Computed values

Hf incorporated on the Ga sublattice (Hf_Ga) in ZnInGaO4 (space group R3m) (ordered model, charge +1, no free-carrier scattering, 1e20 defects/cm³) was studied in HSE06 (partly with r2SCAN force constants) + T-matrix and Boltzmann transport (remark: the same calculation in r2SCAN missed its lab check on dopants that give free carriers; the defect's scattering is probably a little low; the real, disordered material conducts heat much less well), where its c-axis lattice thermal conductivity κ_L at 300 K equals 15.9 W m-1 K-1.
Within PBEsol (partly with r2SCAN force constants) + T-matrix and Boltzmann transport, Co incorporated on the Si sublattice (Co_Si) in 3C-SiC (neutral, 1 unpaired electron, 1e20 defects/cm³) (remark: the same calculation in r2SCAN missed its lab check; leaves out scattering by the defect's spin or reorientation; rough, as its spin state depends on the k-points; rough, as an atom is too loosely held to be harmonic) is found to have a 300 K lattice thermal conductivity with phonon MFPs boundary-limited to 20 nm of 27.2 W m-1 K-1, a 300 K lattice thermal conductivity with phonon MFPs boundary-limited to 100 nm of 53.5 W m-1 K-1 and a 300 K lattice thermal conductivity with phonon MFPs boundary-limited to 1000 nm of 73.4 W m-1 K-1.
Within HSE06 (partly with r2SCAN force constants) + T-matrix and Boltzmann transport, a C interstitial defect (C_i) in beta-Ga2O3 (space group C2/m) (charge +4, no free-carrier scattering, 1e20 defects/cm³, axes b < c < a) (remark: the same calculation in r2SCAN missed its lab check on dopants that give free carriers; the defect's scattering is probably a little low; rough, as a distortion around the defect is nearly unstable) is found to have an a-axis phonon thermal conductivity at 300 K of 6.82 W m-1 K-1, a b-axis lattice thermal conductivity κ_lat at 300 K of 9.95 W m-1 K-1 and a lattice thermal conductivity κ_L along c* at 300 K of 9.13 W m-1 K-1.
W on Si's site in diamond cubic Si (space group Fd-3m) (charge -1, 1 unpaired electron, no free-carrier scattering, 1e20 defects/cm³) was studied in r2SCAN + T-matrix and Boltzmann transport (remark: this method missed its lab check on dopants that give free carriers; leaves out scattering by the defect's spin or reorientation; sensitive to a small gap between the defect's levels), where its κ_lat at 300 K with the defects modeled as pure mass disorder equals 60.6 W m-1 K-1 and its κ_L (300 K, defect IFC perturbation only) equals 103 W m-1 K-1.
Si incorporated on the N sublattice (Si_N) in GaN (neutral, 1 unpaired electron, 1e20 defects/cm³, averaged over directions) was studied in HSE06 (partly with r2SCAN force constants) + T-matrix and Boltzmann transport (remark: the same calculation in r2SCAN missed its lab check; leaves out scattering by the defect's spin or reorientation; the change in the bonds probably reaches beyond the atoms calculated; from a small supercell, whose images affect the defect strongly), where its 300 K lattice thermal conductivity with phonon MFPs boundary-limited to 20 nm equals 14.7 W m-1 K-1, its 300 K lattice thermal conductivity with phonon MFPs boundary-limited to 100 nm equals 28.4 W m-1 K-1 and its 300 K lattice thermal conductivity with phonon MFPs boundary-limited to 1000 nm equals 45.2 W m-1 K-1.
Pd on Zn's site in wurtzite ZnO (space group P63mc) (charge +1, 3 unpaired electrons, no free-carrier scattering, 1e20 defects/cm³, averaged over directions) was studied in r2SCAN + T-matrix and Boltzmann transport (remark: this method missed its lab check on dopants that give free carriers; the defect's scattering is probably a little low; leaves out scattering by the defect's spin or reorientation), where its 300 K lattice thermal conductivity with phonon MFPs boundary-limited to 20 nm equals 9.20 W m-1 K-1, its 300 K lattice thermal conductivity with phonon MFPs boundary-limited to 100 nm equals 16.1 W m-1 K-1 and its 300 K lattice thermal conductivity with phonon MFPs boundary-limited to 1000 nm equals 23.9 W m-1 K-1.
Within r2SCAN + T-matrix and Boltzmann transport, La incorporated on the Sn sublattice (La_Sn) in cassiterite (SnO2) (charge -1, no free-carrier scattering, 1e20 defects/cm³, averaged over directions) (remark: this method missed its lab check on dopants that give free carriers) is found to have a κ_lat at 300 K with the defects modeled as pure mass disorder of 46.5 W m-1 K-1.
A Cl interstitial defect (Cl_i) in GaAs (charge +1, no free-carrier scattering, 1e20 defects/cm³) was studied in r2SCAN + T-matrix and Boltzmann transport (remark: this method missed its lab check on dopants that give free carriers; the defect's scattering is probably a little low; rough, as an atom is too loosely held to be harmonic), where its lattice thermal conductivity κ_L at 300 K with the defect modeled as a massless force-constant perturbation equals 24.8 W m-1 K-1.